Computed values

Within r2SCAN meta-GGA, a Ga atom (bonded to 4 O; 2.35 Å from the defect) at interstitial H (charge -1; as H on metal; nearest metals Zn at 1.6 Å, In at 2.1 Å, Ga at 2.3 Å, Ga at 2.9 Å and Ga at 3.0 Å) in a-InGaZnO4 (cooling rate 270 K/ps) (remark: such values missed their lab check; a learned potential made the glass; usually not the lowest form at this charge) is found to have a C_Q (e²qQ/h) of ⁷¹Ga of 18.0 MHz and an asymmetry parameter of the nuclear quadrupole interaction of 0.79.